The reaction Ge-O-H* + SiH(NMe2)3 → Ge-O-SiH(NMe2)2* + HNMe2 (next cycle's ligand exchange; following O-H* + GeCl4 → O-GeCl3* + HCl and then O-GeCl3* + H2O → O-GeCl2(OH)* + HCl and then O-GeCl2(OH)* + H2O → O-GeCl(OH)2* + HCl and then O-GeCl(OH)2* + H2O → O-Ge(OH)3* + HCl; the grafted Ge is bonded to one O of the surface) on (101) surface of α-cristobalite SiO$_{2}$ with 4.9 Q³ silanols per nm² (simulation cell of area 1.63 nm²) was studied in rev-vdW-DF2//r2SCAN+rVV10 (remark: not checked against measurements), where its adsorption energy before reaction (negative if bound) equals -1.13 eV, its reaction energy (from the separated reactants to the separated products) equals -0.97 eV, its reaction energy (from the separated reactants to the separated products, at the best site found) equals -1.10 eV, its reaction energy (from the separated reactants to the adsorbed products, before desorption) equals -1.47 eV and its desorption energy of the gaseous product equals 0.50 eV.